Computed values

According to PBEsol on HSE06 geometries, the C_i–Pt_Si pair in elemental silicon (charge -1, spin 1/2, about Cs symmetry, nucleus: Si with 4 Si at 2.30 to 2.36 Å, 3.36 Å from the atom with the most spin, mean of 2 alike) (remark: another electronic state than HSE06's; the isotropic part lacks core polarization) has a ²⁹Si isotropic hf coupling (A_xx + A_yy + A_zz)/3 of -2.16 MHz and an axial component b of the ²⁹Si hyperfine tensor (A∥ = a + 2b) of -2.86 MHz.